monoclinic AlGaIn2P3Sb [Cm] / DFT-r2SCAN (remark: without LO-TO splitting) / highest phonon wavenumber at q = 0 (without LO–TO splitting): 384 cm^-1